DFT results

With r²SCAN, we obtain for InO4Ru (P2/c, monoclinic) an E_form of -1.37 eV/atom.